First-principles data

In4NPAs2 (space group P1), Cm order with 54% unlike pairs / PBE (remark: doubtful: it relaxed to a cell whose proportions differ from the given one's by over 8%) / volume per atom: 24.9 A^3/atom